DFT results

compound, case, theory, remark, areal number density of film Zr to electrode Al contacts [per nm²], d_min(Zr_film–Al_electrode) [Å], average Zr(film)–Al(electrode) contact distance [Å], areal number density of film Hf to electrode Al contacts [per nm²], d_min(Hf_film–Al_electrode) [Å], average Hf(film)–Al(electrode) contact distance [Å]
short-circuited RuAl(110)/Hf₀.₅Zr₀.₅O₂(001)/RuAl(110) capacitor with a ferroelectric Pca2_1 film, "8 cation planes thick, ordered alloy, CsCl-type RuAl strained to fit the film, abrupt single-domain model, polarization counted from cubic fluorite, with 1/2 N added for each outermost cation at its top interface, polarized toward the top interface, at the interface that the polarization points away from", r2SCAN+rVV10, not checked against measurements, 2.5, 2.96, 2.98, 5.0, 3.08, 3.24